Calculated properties

Compound; Space group; Theory; zz component of the Gd electric-field-gradient tensor in its principal axis system [×10²¹ V/m²]; (Vxx − Vyy)/Vzz at the Gd site; Magnitude of the Gd quadrupole coupling constant [MHz]; Highest NQR transition frequency for Gd [MHz]; zz component of the Y electric-field-gradient tensor in its principal axis system [×10²¹ V/m²]; (Vxx − Vyy)/Vzz at the Y site
GdYO2Br2; No. 99; r2SCAN+rVV10; 13.6; 0.00; 419; 209; 8.13; 0.00